First-principles data

When *CoH → *Co + *H on the mixed Co/Si-terminated CoSi(100) surface is calculated with optB88-vdW//rev-vdW-DF2 (remark: the same calculation in rev-vdW-DF2 missed its lab check; the top lies below the separated reactants or products), the activation energy from the adsorbed reactant is 0.37 eV. When gaseous Zr(NHMe)4 (name: tetrakis(methylamido)zirconium) is calculated with binary-encounter-Bethe (BEB) theory on Hartree-Fock orbitals with an ωB97M-V threshold (remark: not checked against measurements; Hartree-Fock's electronic state may differ from DFT's), the total cross section for ionization by electron impact at 70 eV is 25.8 Å², the total cross section for ionization by electron impact at 100 eV is 25.2 Å², the total cross section for ionization by electron impact at 200 eV is 20.1 Å², the total cross section for ionization by electron impact at 500 eV is 11.9 Å² and the total cross section for ionization by electron impact at 1000 eV is 7.20 Å². When one H2 molecule in glassy InGaZnO4 is calculated with transition-state theory on r2SCAN+rVV10 (remark: not checked against measurements; a learned potential made the glass; for the intact gas, which may also react with the glass; uncertain by an order of magnitude or more; a real film may be far more permeable; in some cells a lower path may be missing, or the gas reacts beyond the saddle), the lg P at 25 °C (permeability P in mol/(m·s·Pa), dilute permeant, median over 5 cells) is -45.0, the lg P at 200 °C (permeability P in mol/(m·s·Pa), dilute permeant, median over 5 cells) is -33.4 and the lg P at 400 °C (permeability P in mol/(m·s·Pa), dilute permeant, median over 5 cells) is -27.6. We ran HISS on interstitial O in amorphous In-Ga-Zn oxide (In:Ga:Zn = 2:1:1) (remark: a learned potential made the glass; not checked against measurements, and a related check on crystals missed) and found that its standard deviation of the (0/-2) charge transition level over sites is 0.20 eV and its width (standard deviation) of the distribution over sites of VBM-referenced (0/-2) transition levels is 0.18 eV. When ReF3⁺ formation from gas-phase ReOF3 (e⁻ + ReOF3 → ReF3⁺ + O + 2e⁻) is calculated with B2GP-PLYP-D3(BJ)//ωB97X-D3(BJ) (remark: not checked against measurements), the 0 K thermochemical threshold energy is 15.29 eV. When the reaction Si-CH3 + HF → Si-F + CH4 of one molecule with one Si-CH3 bond in amorphous organosilicate dielectric (SiCOH) averaging 0.67 methyl groups per silicon atom (simulated as Si27C18O45H54) (for one 1.84 Å Si–C bond selected for low product energy, attacked Si coordinated by 3 O and 1 C, leaving C by 3 H and 1 Si, at 107°, 112° and 113° to the breaking bond) is calculated with r2SCAN+rVV10 (remark: not checked against measurements; the glass is a bond-switching model), the pre-reactive complex energy relative to the separated reactants (free molecule and empty glass) is -0.29 eV. When bis(ethylcyclopentadienyl)ruthenium adsorbed on a full inhibitor layer of trimethoxy(phenyl)silane (bound by SiPh(OMe)3 + H* → SiC8H11O2* + CH4O; 2.1 per nm²) on amorphous SiO2 film surface with an areal OH density of 4.1/nm² (cell footprint 1.45 nm²) is calculated with transition-state theory on r2SCAN+rVV10 (remark: not checked against measurements; one patch of a glass that a learned potential made; the slab has a lower form; with estimated vibrations), the Ea(molecular desorption, 250 °C) in the Arrhenius rate law is 0.63 eV, the log10 of the pre-exponential for desorption of the adsorbed molecule without reaction, in s⁻¹, at 250 °C is 18.2, the 150 °C rate constant for desorption as the intact molecule, as log10(k/s⁻¹) is 10.8 and the 250 °C rate constant for desorption as the intact molecule, as log10(k/s⁻¹) is 12.2. When the dissociation of adsorbed Al(C2H5)2(acac) into adsorbed Al(C2H5)2 and adsorbed acac on Al/Ir-terminated IrAl(110) (acac: acetylacetonate) is calculated with r2SCAN+rVV10//rev-vdW-DF2 (remark: the same calculation in rev-vdW-DF2 missed its lab check; a bond is so stretched that an adsorbate may be little more than its pieces; the barrier may be far too high, as the path may not begin at the reactant's lowest pose), the activation energy from the adsorbed reactant is 1.05 eV. We ran PBE0-D3(BJ)/SMD//B3LYP-D4 with no outer waters and a literature proton hydration energy on the reaction [Sc(OH)2(H2O)4]⁺(aq) ⇌ [Sc(OH)3(H2O)3](aq) + H⁺(aq) (remark: the same calculation in ωB97M-V/SMD missed its lab check; the method's mean absolute error on like measurements is 4.1 log units; a structure keeps a stray imaginary mode) and found that its pK_a at 25 °C is 9.0. When an O atom (bonded to 4 Zn; 3.36 Å from the defect) at interstitial H (charge -1; as H on metal; nearest metals Zn at 1.7 Å, Zn at 1.8 Å, Zn at 2.4 Å, Zn at 2.6 Å and Zn at 2.6 Å) in amorphous 1:1:4 indium-gallium-zinc oxide is calculated with r2SCAN meta-GGA (remark: such values missed their lab check; a learned potential made the glass; usually not the lowest form at this charge), the nuclear quadrupole coupling constant C_Q of ¹⁷O is -2.59 MHz and the η (EFG) is 0.52. We ran DD-PBE0 on HSE06 geometries on an interstitial Ni atom in GaN (gallium(III) nitride) (charge +2, spin 1, about C3v symmetry, nucleus: Ga with 4 N at 1.84 to 2.06 Å and 1 Ni at 2.29 Å, 2.29 Å from the atom with the most spin, mean of 3 alike) and found that its nuclear quadrupole coupling constant (NQCC) of gallium-69 is -52.1 MHz and its Voronoi spin population of the atom is -0.005 electrons. We ran r2SCAN meta-GGA on an interstitial H atom paired with an interstitial H atom in baddeleyite-type hafnium dioxide (charge 0, C1 symmetry, local vibrational mode: the highest of 4, mainly a stretch of H-H) and found that its kinetic energy distribution (KED) fraction for one of the two H atoms in the defect is 0.51 and its fraction of the mode's kinetic energy on the other of the two defect H atoms is 0.49. When C6H6 adsorbed on Ru(10-11) is calculated with RPBE//rev-vdW-DF2 (remark: the same calculation in rev-vdW-DF2 missed its lab check), the adsorbate binding energy (negative = attractive) is -0.83 eV and the formation energy referenced to gas-phase CH4 and H2 is 6.17 eV. We ran PBE0-D3(BJ)/SMD//B3LYP-D4 with no outer waters on the aqueous conversion of [Cu(C3H2O4)2(H2O)]²⁻ (square pyramidal, doublet, ligand bound by 4 carboxyl O) to [Cu(C3H2O4)2(H2O)2]²⁻ (square pyramidal, doublet, ligand bound by 3 carboxyl O) (balanced by liquid water; ligand, in any protonation state: malonate) (remark: not checked against measurements) and found that its standard-state Gibbs free energy change (25 °C) is 21.3 kJ/mol. When the gas-phase dissociative electron attachment e⁻ + InMeEt → InMe⁻ + C2H5 is calculated with PBE0-D3(BJ)//ωB97X-D3(BJ) (remark: not checked against measurements), the 0 K thermochemical threshold energy is 0.66 eV. We ran r2SCAN meta-GGA on a native Au interstitial in AlAu in P2_1/m (cell_angle_beta 92) (remark: this method missed its lab check on diffusion in compounds) and found that its migration barrier across (100) is 0.99 eV, its activation energy of diffusion, formation plus migration, across (100), stoichiometric crystal at 300 °C is 2.82 eV, its Em along b is 0.45 eV, its total diffusion barrier along the b axis including defect formation, at stoichiometry and 300 °C is 2.29 eV, its b-direction migration barrier Em (reference: lowest metastable intermediate on the path) is 0.35 eV and its migration barrier across (001) is 1.05 eV. We ran ωB97M-V//ωB97X-D3(BJ) on the gas-phase dissociation i-C3F7I⁺ → CF3CICF3 + F⁺ (parent molecule: heptafluoro-2-iodopropane) (remark: not checked against measurements) and found that its D(0 K) is 11.70 eV. We ran RPBE ΔSCF on r2SCAN+rVV10 geometries on a Bi atom (bonded to 3 N) of gaseous tris(dimethylamido)bismuth (Bi(NMe2)3) (gas phase, single molecule) (remark: its lab check passed, but lacked some of these elements) and found that its core-level Bi 4f7/2 binding-energy shift (relative to Bi bonded to 3 C in gaseous BiMe3) is 0.33 eV. When structurally rearranged NH2- and NH-functionalized amorphous Si3N4 that has adsorbed 0.9 HF molecules per square nanometer (simulation cell with a 1.16 nm² cross-section parallel to the surface) is calculated with r2SCAN+rVV10 (remark: a rebuilt layer, which a real surface needn't reach; one patch of a glass that a learned potential made), the mean net atomic charge (Bader) of added F with 1 Si neighbours is -0.88 e and the mean bonded F-Si interatomic distance, added F attached to 1 Si is 1.598 Å. When C on As's site in monoclinic As2Se3 in P21/c (on the 4e site with 3 Se neighbours at a mean 2.42 Å) is calculated with r2SCAN+rVV10 with HSE06 band edges (remark: this method missed its lab check), the upper limit of the stable charge-state range is 1 e and the minimum stable charge state is -1 e. We ran DFT (PBEsol) on BaSb3 in C2/m (r2SCAN structure, axes c < b < a) (remark: without dispersion, so weakly bound layers or chains may lie too far apart) and found that its ρλ product (constant mean free path, from the direction-averaged conductivity) is 92.3 ×10⁻¹⁶ Ω m². We ran scalar-relativistic r2SCAN on an isolated system of one neutral cesium atom and one neutral thallium atom (lowest state found, E_int/Vnn, with Vnn the nuclear repulsion energy) (remark: not checked against measurements) and found that its screening function at r = 0.4 Å is 0.0582, its screening function at r = 0.45 Å is 0.0460, its screening function at r = 0.5 Å is 0.0371, its screening function at r = 0.6 Å is 0.0250, its screening function at r = 0.7 Å is 0.0170 and its screening function at r = 0.8 Å is 0.0119. We ran RPBE//rev-vdW-DF2 on the decomposition of surface-bound CCHCHC(O)CHC to surface-bound CCHCHCCHC and oxygen adatom on Rh(111) (remark: not checked against measurements) and found that its reaction energy for separately adsorbed reactants and products is -0.30 eV. We ran rev-vdW-DF2 on the cleavage of CH3 from Si(CH3)2(OC(CH3)(CHC(CH3)(O))) to form Si(CH3)(OC(CH3)(CHC(CH3)(O))) on Ir(111) (reactant and both products adsorbed) (remark: this method missed its lab check) and found that its activation energy from the adsorbed reactant is 0.27 eV.